Calculated properties

## orthorhombic FeS2, +1.6% uniaxial strain along [001]
PET-MAD-S 1.6+D3(BJ) (machine-learned potential) results
strain energy: 2.933 meV per atom
uniaxial stress (tension positive): 4.358 GPa

## rock-salt HfN, +2.25% biaxial strain in the (001) plane, other dimensions held
MACE-MPA-0 (machine-learned potential) results
strain energy: 22.48 meV per atom
mean in-plane stress σ∥ (positive = tensile): 12.83 GPa

## mu-Nb6Co7 in R-3m, +3% biaxial strain in the (0001) plane, other dimensions held
DFT-PBEsol results
remark: doubtful
strain energy: 35.19 meV per atom

## HfZrO4 in Pc, +1% uniaxial strain along [100]
DFT-PBE results
strain energy: 0.849 meV per atom
uniaxial stress (tension positive): 2.288 GPa

## CdSeO4 in Cmcm, +2.25% uniaxial strain along [100], other dimensions held
DFT-r2SCAN results
strain energy: 3.069 meV per atom
uniaxial stress (tension positive): 2.959 GPa

## Ge3Sn3N8 in P-6, +2.4% biaxial strain in the (0001) plane
DFT-PBE results
strain energy: 12.50 meV per atom
mean in-plane stress σ∥ (positive = tensile): 5.856 GPa

## SnPbSi2Ge4 in I-4, -1% biaxial strain in the (001) plane
PET-OMat-S (machine-learned potential) results
strain energy: 1.436 meV per atom
mean in-plane stress σ∥ (positive = tensile): -0.900 GPa

## Ru7Co in P4/mmm, +1.6% uniaxial strain along [001], other dimensions held
GFN1-xTB (tight binding) results
strain energy: 4.144 meV per atom
uniaxial stress (tension positive): 5.165 GPa

## Nb2CN in P-3m1, -1% biaxial strain in the (0001) plane
PET-OMat-S (machine-learned potential) results
strain energy: 4.042 meV per atom
mean in-plane stress σ∥ (positive = tensile): -5.938 GPa

## B1 NbC, +2.4% biaxial strain in the (001) plane, other dimensions held
MEAM (force field) results
strain energy: 30.66 meV per atom
mean in-plane stress σ∥ (positive = tensile): 16.14 GPa

## SnSSe in P3m1, +0.8% biaxial strain in the (0001) plane
SevenNet-0+D3(BJ) (machine-learned potential) results
strain energy: 1.000 meV per atom
mean in-plane stress σ∥ (positive = tensile): 0.848 GPa

## NaNbO3 in R3m, +0.8% biaxial strain in the (0001) plane
DFT-PBE results
strain energy: 1.207 meV per atom
mean in-plane stress σ∥ (positive = tensile): 1.977 GPa

## NbZrO4 in P-4m2, +2.4% biaxial strain in the (001) plane, other dimensions held
DFT-PBEsol results
strain energy: 22.52 meV per atom
mean in-plane stress σ∥ (positive = tensile): 13.86 GPa

## rutile-type ZrO2, +1% biaxial strain in the (001) plane, other dimensions held
MACE-MPA-0+D3(BJ) (machine-learned potential) results
strain energy: 3.347 meV per atom
mean in-plane stress σ∥ (positive = tensile): 3.982 GPa

## W3Mo2Si10 in C2/m, +1% uniaxial strain along [001]
PET-OMAD-S (machine-learned potential) results
strain energy: 1.506 meV per atom
uniaxial stress (tension positive): 3.563 GPa

## 33R-SiC in R3m, +1% uniaxial strain along [1-100]
PET-MAD-S 1.6+D3(BJ) (machine-learned potential) results
strain energy: 1.394 meV per atom
uniaxial stress (tension positive): 4.308 GPa